Simulation summary

Compound, Symmetry, System, Functional, Calculated smallest valence-to-conduction band gap at the same k-point [eV], lab value
Sn2SSe3, P3m1, -, GW (G0W0@PBE), 1.394, -
AlTaO4 (aluminum tantalum oxide), P2/c, -, HSE06@PBE, 5.801, -
K2SnO3, Pnma, -, PBE0@PBE, 4.731, -
Ga2AlBAs4, Pmm2, -, LDA, 1.014, -
Sc4Se3Te3, C2, strained +3.6% in shear between [010] and [001], PBEsol, 0.718, -
PbCd2SeTe2, Cm, -, HSE06@PBE, 1.436, -
CsLiTa2O6 (cesium lithium tantalum oxide), Pmm2, -, GW (G0W0@PBE), 5.583, -
Ta3NbO10 (tantalum niobium oxide), Cm, -, PBEsol0, 3.984, -
β-GaS, P63/mmc, "biaxially strained by +1.6% in the (0001) plane, cell otherwise fixed", PBE+D3, 1.289, "unstrained GaS (P63/mmc): smallest direct gap 2.8 eV (298 K, approximate one-photon absorption edge)"
wurtzite GaN, P63mc, "(0001) biaxial strain, ε = -1%", GW (G0W0@PBEsol), 3.227, "unstrained GaN (hexagonal, P63mc): band gap 3.44 eV (298 K)"
NbVO5, Cm, +3% biaxial strain in the (001) plane, GW (G0W0@PBE), 3.400, -
In2AlN3 (indium aluminum nitride), Imm2, "ε = -3.6% along [001], all other strain components zero", LAK, 1.476, -
α-Ga2O3, R-3c, -, PBEsol+D3(BJ), 2.511, smallest direct gap 5.32 eV (corundum)
Cs2PdI6, I4/mmm, -, GW (G0W0@PBE), 0.904, -
SnHf3O8, P3m1, -1% biaxial strain in the (10-10) plane, PBE, 4.048, -
TaNbO5 (tantalum niobium oxide), P21/m, uniaxial [010] strain of +1.2%, PBE0@PBE, 4.561, -